First-principles data

α-cristobalite SiO2(101) with 4.9 single silanols per nm², reaction O-BMe2* + NH3 → O-BMe(NH2)* + CH4 (co-reactant's ligand exchange; following O-H* + BMe3 → O-BMe2* + CH4; the grafted B is bonded to one O of the surface), 1.63 nm² cell / r2SCAN+rVV10 / highest occupied level of the slab (before the step, relative to vacuum): -7.34 eV / lowest unoccupied level of the slab (before the step, relative to vacuum): -1.45 eV / change in the cell's outward dipole (at the transition state, from the surface before the step): 0.56 e Å